Calculated properties

According to r2SCAN, Mg on B's site next to N on B's site in h-BN (P63/mmc) (at the measured lattice, charge +1, C1 symmetry, atom: the defect's N, with 3 N as neighbours) has a highest local vibrational mode (LVM) frequency with only this atom allowed to move of 1188 cm-1, a second-highest vibrational wavenumber from the single-atom partial Hessian (all other atoms frozen) of 1018 cm-1 and an Einstein wavenumber along the softest principal axis (all other atoms fixed) of 609 cm-1.
According to r2SCAN, S on C's site next to interstitial F in 4H-SiC (P63mc) (4H polytype, charge +1, Cs symmetry, atom: the defect's F, with 3 Si, 1 S and 5 C as neighbours) (remark: further local modes may be missing) has a highest local vibrational mode (LVM) frequency with only this atom allowed to move of 450 cm-1, a second-highest vibrational wavenumber from the single-atom partial Hessian (all other atoms frozen) of 447 cm-1 and an Einstein wavenumber along the softest principal axis (all other atoms fixed) of 441 cm-1.